Computed values

1. wurtzite aluminum nitride, Re at the Al position, μ_tot(q = +2) = 2 μB, μ_tot(q = +1) = 1 μB: DD-r2SCAN (remark: such barriers missed their lab check, and real ones can be far lower) classical activation energy for hole capture at charge +1, from the CC diagram 1.76 eV, Marcus activation energy for hole capture by the defect in charge state +1 1.40 eV
2. amorphous In-Ga-Zn oxide (In:Ga:Zn = 10:1:1), In atom (neighbours O at 2.08, 2.09 and 2.16 Å; H at 1.73 Å; nearest metal In at 3.35 Å; 1.73 Å from the defect) at an O vacancy holding one H (charge +1; as H on metal; the missing O was bonded to 4 In; nearest metals In at 2.0 Å, In at 2.5 Å, In at 2.6 Å, In at 3.4 Å and In at 4.2 Å): LAK ΔSCF on r2SCAN geometries (remark: not checked against measurements; a learned potential made the glass; without the cell's charged background, about 0.2 eV higher per unit of positive charge) In 3d core-level binding energy shift relative to the In average in the defect-free film 0.40 eV
3. three-step thermal ALD of HfN with HfBr₄, H₂ and NH₃ pulses, in that order, on HfN(100) with mixed Hf–N termination, doses: 10 Pa for 2 s then 100 Pa for 10 s then 100 Pa for 10 s, with 5 s purges: a mean-field microkinetic model on RPBE//rev-vdW-DF2 (worse than guessing on published processes) (remark: this model missed its lab check; the model lacks some of a nitride's states, so a lack of growth may be false; no growth of HfN; that may be false, as this functional puts deposition too far uphill) net growth per cycle (GPC) of Hf at 100 °C 0.00 atoms/nm², net growth per cycle (GPC) of N at 100 °C 0.00 atoms/nm², net growth per cycle (GPC) of Hf at 200 °C 0.00 atoms/nm², net growth per cycle (GPC) of N at 200 °C 0.00 atoms/nm², net growth per cycle (GPC) of Hf at 300 °C 0.031 atoms/nm², net growth per cycle (GPC) of N at 300 °C 0.041 atoms/nm²
4. one B atom on a free-standing trigonal-prismatic (1H) WS₂ monolayer with one missing S in each face at the closest possible spacing: rev-vdW-DF2 on r2SCAN+rVV10 geometries (remark: r2SCAN+rVV10 missed the one such barrier measured; bonds of the sheet break open; only between two bound sites, not for getting free; leaving the opening costs more; partly strain, at r2SCAN+rVV10's lattice constant) energy barrier for passing through the sheet from the landing site 0.80 eV
5. amorphous In-Zn oxide (In:Zn = 2:1), O atom (bonded to 4 In at 2.20 to 2.33 Å), defect-free, quenched sample 6: r2SCAN with semicore states (remark: such values missed their lab check; a learned potential made the glass) ¹⁷O NMR quadrupolar coupling parameter C_Q 1.74 MHz
6. cassiterite (tin dioxide), Ir at the Sn position, charge +1, spin 1, about D2h symmetry, nucleus: Sn with 6 O at 2.06 to 2.12 Å, 3.73 Å from the atom with the most spin, mean of 4 alike: HSE06 hybrid DFT (remark: the isotropic part lacks core polarization) Fermi contact term of the ¹¹⁹Sn hyperfine interaction 14.1 MHz, anisotropic ¹¹⁹Sn hyperfine coupling constant b (A∥ = a + 2b) 0.40 MHz
7. cluster of 3 Sb atoms on a single layer of 1T-HfS₂, unreacted with the surface: DFT (PBEsol) (remark: the same calculation in r2SCAN+rVV10 missed its lab check) energy difference between heaped or upright and flat-lying structures (former minus latter) 1.25 eV
8. bare W(110), band of the C-O stretch of O bonded to C and W (mixed with the antisymmetric deformation of CH3 bonded to C; the higher in wavenumber of 2 such; one mode per cell) at the reacting site after the step Ru(dmbd)(CO)3 → Ru(dmbd)(CO)2* + CO* (dmbd = 2,3-dimethylbutadiene), 1.1 nm² cell: r2SCAN+rVV10 (remark: the product may have lower forms) d_avg of the bonds involved in the stretching mode 1.252 Å, bond-projected interatomic force constant in Cartesian coordinates 47.4 eV/Å², weight of the assigned motion in the band 58 %
9. InGaZnO₄ in the R3m structure with 11.1% La occupancy of the Zn positions (dopant density 1.4×10²¹ cm⁻³), Ga/Zn layer-ordered crystal, periodic neutral dopants, pristine r2SCAN cell, no SOC: HSE06 on r2SCAN geometries (remark: not checked against measurements) EF − EC (rigid-band approximation, undoped host at the same electron concentration) 1.329 eV, Fermi-level DOS of the undoped crystal in the rigid-band approximation (RBA) at the same electron density n 2e+21 per eV per cm³
10. a-SiO₂ on a-InGaZnO₄, O atom (bonded to 3 Si at 1.76 to 1.81 Å; 4.7 Å from the defect's centre; 5.7 Å into the amorphous SiO2 from the other interface) at an O vacancy (charge +2; 3.0 Å into the amorphous SiO2 from the interface) in a stack: PBEsol ΔSCF on HSE06 geometries (remark: atoms' shifts narrowly missed their lab check; one small model of the interface; includes a wider rearrangement of the stack; atoms move off their sites) final-state contribution to the O 1s core-level shift relative to the same atom without the defect -0.33 eV
11. surface reaction between Al(CH₃)₂* and PtF₆* giving Al(CH₃)₂F* and PtF₅* on platinum (111): harmonic transition-state theory on RPBE//rev-vdW-DF2 (remark: a bond is so stretched that an adsorbate may be little more than its pieces; only an estimate, as no saddle converged; a reactant or product has no intact minimum) log10 of the reverse rate constant in s⁻¹ at 300 °C, per site at unit coverages 1.0
12. Ga-Zn-O in the amorphous phase (Ga:Zn at. ratio 2:1), Zn atom (bonded to 3 O; 3.92 Å from the defect) at an O vacancy (charge +2; the missing O was bonded to 2 Ga and 1 Zn; nearest metals Ga at 2.3 Å, Zn at 2.3 Å, Ga at 2.4 Å, Ga at 3.1 Å and Ga at 3.4 Å): HSE06 on r2SCAN geometries (remark: such values missed their lab check; a learned potential made the glass) nuclear quadrupole coupling constant C_Q of ⁶⁷Zn 53.4 MHz
13. pristine (111) facet of Ag, ordered monolayer of the carboxylic acid C12H24O2 (R-COOH → RCOO* + ½ H2, R = undecyl), Γ = 5.56 molecules nm⁻², 2/cell: r2SCAN+rVV10 on rev-vdW-DF2 geometries (remark: not checked against measurements) monolayer formation energy per molecule from the uncoated substrate and the vapor (negative values favorable) -1.38 eV, φ (uncoated substrate) 4.53 eV
14. zinc-blende indium phosphide (F4̄3m), defect pair of interstitial H and N at the P position, charge 0, spin 1/2, about C3v symmetry, nucleus: H with 1 N at 1.03 Å, part of the defect, 2.32 Å from the atom with the most spin: HSE06 hybrid DFT ¹H HFC Axx (principal value of smallest magnitude) 13.1 MHz, ¹H principal hyperfine coupling constant (intermediate in magnitude) -45.0 MHz, largest-magnitude principal value of the ¹H hyperfine tensor -45.0 MHz
15. the aqueous cleavage of the Si-C bond of Si(OH)3-CH3 (a cluster model of a low-k organosilicate) by HF, 2 further explicit waters, etchant at 1 mol/L, associative path: PBE0-D3(BJ)/SMD//B3LYP-D4 (remark: this method missed its lab check) Gibbs free energy of activation ΔG‡ at 25 °C for the greatest climb from the reactants or any previously reached minimum 165.8 kJ mol⁻¹, log10(k_Eyring/s⁻¹) per bond at 25 °C with 1 mol/L etchant -16.3
16. zinc-blende gallium phosphide (F4̄3m), defect pair of the P vacancy and Mg at the Ga position, charge -2, atom: Ga with 3 P at 2.43 to 2.52 Å and 1 Mg at 2.87 Å, 2.0 Å from the defect: r2SCAN ΔSCF (remark: such values missed their lab check, which had only other elements; one k-point can split like atoms by about 0.3 eV) EB(Ga 2p) − EB(Ga 2p, perfect crystal) -1.42 eV, Ga 2p BE shift due to initial-state effects, relative to the perfect lattice -1.36 eV, final-state relaxation contribution to the Ga 2p BE shift from the perfect-lattice value -0.06 eV
17. single Ni adatom on 3% biaxially tensile-strained Ir(111): r2SCAN+rVV10 nearest-neighbour distance to Ir at the saddle point for the most facile hop 2.34 Å, height h at the TS of the most favorable hop, above the top atom of the clean surface 1.77 Å, Bader partial charge at the lowest-barrier hop's transition state 0.34 e, absolute Hirshfeld spin moment of the adatom at the saddle point of the easiest hop 1.05 μB
18. oxidative addition reaction MoCl₄ + Cl₂ → MoCl₆ in the gas phase: transition-state theory with Eckart tunneling on r2SCAN-D4//ωB97X-D3(BJ) (remark: the same calculation in ωB97M-V missed its lab check on rates; needs a change of spin, so may be far slower; may be far slower at low pressure; a path in another spin may be far faster) log10 of the high-pressure rate constant k∞ (cm³ molecule⁻¹ s⁻¹) on the triplet potential energy surface at T = 100 °C -18.2, log10 of the high-pressure rate constant k∞ (cm³ molecule⁻¹ s⁻¹) on the triplet potential energy surface at T = 200 °C -17.2, log10 of the high-pressure rate constant k∞ (cm³ molecule⁻¹ s⁻¹) on the triplet potential energy surface at T = 300 °C -16.4, log10 of the high-pressure rate constant k∞ (cm³ molecule⁻¹ s⁻¹) on the triplet potential energy surface at T = 400 °C -15.9
19. Co atom inserted into amorphous SnO₂, charge state q = +3, lowest-energy site per supercell, averaged over supercells: r2SCAN meta-GGA (remark: this method missed its lab check; a learned potential made the glass) nearest-neighbor distance of Co 1.84 Å
20. interstitial H in amorphous In-Si oxide (In:Si = 14:1), 152-atom sample no. 1: HSE06 (relaxed in HSE06) + transition-state theory with r2SCAN prefactors (remark: a learned potential made the glass; the activation energy is too high, to judge by measurements on In-Ga-Zn oxides) log10 D (cm²/s) at 100 °C, q = +1 -18.4, log10 D (cm²/s) at 200 °C, q = +1 -14.8, log10 D (cm²/s) at 300 °C, q = +1 -12.5, log10 D (cm²/s) at 400 °C, q = +1 -10.9
21. Si–N bond cleavage in Si(NHSiH₃)(NH₂)₂-NH₂ (a silicon nitride cluster model) by OH⁻ with N(CH₃)₄⁺ in aqueous solution, explicit solvation by 3 extra waters, 1 molar etchant in preassociated form, associative channel: r2SCAN-D4/SMD//B3LYP-D4 (remark: this method missed its lab check; ωB97M-V's Si-N barriers are far below those from measured etch rates) Gibbs free energy of activation ΔG‡ at 25 °C for the greatest climb from the reactants or any previously reached minimum 66.9 kJ mol⁻¹, log₁₀(k_TST/s⁻¹) per bond (25 °C, [preassociated etchant] = 1 M) 1.1
22. Si(100)-(2×1), with one Cl on each dimer atom, etch step ClF3(g) → ClF (near the surface, with no covalent bond to it) + F (held as an anion, near the surface but with no covalent bond to it) + F (on the site's own Si), with the surface's Si-Si parted (the first reaction of ClF3 near the Si-Si dimer bond of (*Si)2(*SiCl)SiCl), 1.18 nm² cell: rev-vdW-DF2//r2SCAN+rVV10 (remark: r2SCAN+rVV10 missed its lab check on barriers; a spin crossing wasn't calculated; another bond may react more easily; the path was followed in a higher electronic state) E(TS) − E(adsorbed reactants) 0.16 eV, ETS (relative to separated reactants) -0.15 eV, reverse barrier 0.46 eV, overall reaction barrier, taken as the greatest climb from any state to one after it 0.16 eV
23. the aqueous cleavage of the Hf-O bond of Hf(OH)3-OHf(OH)3 (a cluster model of HfO2) by H3PO4, 4 further explicit waters, etchant at 1 mol/L, a path on which the metal first binds the new group: PBE0-D3(BJ)/SMD//B3LYP-D4 (remark: this method missed its lab check; includes the metal's uptake of water; the metal may hold too few waters; forms with a further bridge, which can be much lower, were left out) ΔG of the reactant complex vs. separated reactants (25 °C) -126.2 kJ mol⁻¹, Gibbs free energy of the first transition state (Hf-O bond formation) relative to the separated reactants at 25 °C -80.6 kJ mol⁻¹, ΔG for forming the first intermediate, with the bond unbroken and a new non-water ligand on the metal, from the separate reactants at 25 °C -139.5 kJ mol⁻¹, free energy of intermediate 2, with the bond unbroken and a new non-aqua ligand on the metal centre, relative to the isolated reactants at 25 °C -96.6 kJ mol⁻¹, Gibbs energy ΔG of the Hf–O bond-breaking transition state TS3 at 25 °C referenced to infinitely separated reactants -92.2 kJ mol⁻¹, Gibbs free energy of the product complex relative to the separated reactants at 25 °C -119.7 kJ mol⁻¹
24. cubic Y2O3 (Ia-3), interstitial H, net spin 0 μB at charge +1 and 1 μB at charge 0: HSE06 hybrid DFT (remark: one charge is never the lowest (negative U); the host also self-traps holes; such energies were too low in their lab check) vertical emission energy for radiative hole capture at charge state 0 3.73 eV